DFT results

orthorhombic TiAgAl (Cmcm) by r2SCAN -> absorption of a small sphere in water (400 to 700 nm) 14 μm²/μm³, absorption of a small sphere in water (700 to 1350 nm) 4.9 μm²/μm³
Ba2Pd3AuGe4 (P-4m2) by r2SCAN -> volume 21 Å³ per atom